First-principles data

When a hafnium–hafnium defect pair (Hf(La)–Hf(La)) in A-type La₂O₃ (charge -1, spin 1/2, about C1 symmetry, nucleus: La with 7 O at 2.35 to 3.13 Å, 3.65 Å from the atom with the most spin) is calculated with DD-PBE0 on HSE06 geometries (remark: this charge is never the stable one; the cell is far too small for this state; the isotropic part lacks core polarization), the isotropic hyperfine constant a_iso of ¹³⁹La is 48.5 MHz and the b(¹³⁹La) (A∥ = a_iso + 2b) is 8.17 MHz.